First-principles data

Calculations on Mg_{As} in GeAs₄Te₇ (space group #164) with the study of a defect (r2SCAN+rVV10, against HSE06's band edges) yield a formation energy of the defect with the Fermi level at mid-gap, under growth conditions that favour it of -0.01 eV.

Calculations on Ti₃Pd₇ (space group #47) with r²SCAN yield a volumetric mass density of 9.75 g/cc, an atomization energy per atom of 4.88 eV per atom and a D(EF) of 0.377 per eV per atom.

With r2SCAN, against HSE06's band edges, we obtain for Mgᵢ in forsterite (Mg₂SiO₄) a depth of the donor charge transition level from the CBM of 0.30 eV and a deepest defect level measured from the nearest band edge of 0.96 eV.

With r2SCAN+rVV10, we obtain for the (311) facet of Heusler alloy Ru₂TiGe a WF of 3.72 eV.

With r²SCAN, we obtain for Hᵢ in Y₈Si₁₁ (space group #44) a H–host binding energy for a single guest atom of 0.54 eV, a partial atomic volume of a single added H atom of 0.1 Å^3 and a net spin moment change of the simulation cell after inserting one hydrogen atom of 0.00 μB.

Calculations on Ga on Sn's site in MgBeSn2P4 (space group I-4) with the study of a defect (r2SCAN, along one configuration coordinate) yield a defect Huang-Rhys factor S of 8.5 and a room-temperature linewidth of the acceptor emission band of 0.30 eV.

With r²SCAN, we obtain for Mn₄Ru₃Ga₂ (space group #2) a volumetric mass density of 8.89 g/cc, a decomposition energy (negative if stable) of 39 meV atom⁻¹, an atomization energy per atom of 4.42 eV per atom and a D(EF) of 0.43 per eV per atom.

With r2SCAN+rVV10, we obtain for Sb8S3 (space group R-3m) a ΔEf of -0.09 eV per atom.

Calculations on Zr₃AlC₂ MAX phase with r2SCAN+rVV10 yield an equilibrium crystal shape (ECS) elongation of 1.03, a flatness of the minimum-surface-energy crystal shape of 1, a dominant facet family's share of the equilibrium crystal shape (ECS) area of 46 %, a mean specific surface energy of the Wulff polyhedron of 2.249 J m⁻², an E_f of a 5 nm nanoparticle of -0.584 eV per atom and a particle sphericity from the Wulff construction of 0.94.

With band alignment (HSE06, as a correction to r2SCAN+rVV10), we obtain for the (112̄0) facet of LiNbO₂ (space group #194) (against: water) a CBM energy above the H⁺/H₂ level at pH 7 (HSE06) of 2.89 eV, a VBM offset below the O₂/H₂O redox level at pH 7 (HSE06) of -1.71 eV and a limiting driving force for water splitting at pH 7 (HSE06) of -1.71 eV.

Calculations on Mg₃Si₄O₁₀F₂ (space group #2) with r²SCAN yield a net magnetization of 0.00 μB/atom.

Calculations on Dy3U2Ru4 (space group I4/mmm) with r²SCAN yield a volumetric mass density of 12.94 g/cc, a decomposition energy (negative if stable) of 87 meV atom⁻¹ and a D(EF) of 0.79 per eV per atom.

Calculations on TiTaN₂ (space group #123) (face: (1 0 3)) with r²SCAN yield a contribution of {103} to the surface area of the equilibrium crystal shape (ECS) of 0.0 %.

Calculations on the (010) facet of Sc₅SiTe₅ (space group #12) with RPBE yield a RPBE adsorption energy of N of -0.54 eV.

Calculations on neutral Vac_{Mo} in MoAlGe (space group #153) (molybdenum-rich environment) with r²SCAN yield a defect formation energy of 2.04 eV.

Calculations on Sc₂N (space group #164) with r²SCAN yield a maximum local magnetic moment of 0.19 μB, a net magnetization of 0.00 T, an absolute value of the spin polarization at EF of 0.00 % and an E(lowest non-FM order) − E(FM) of -32.3 meV per magnetic atom.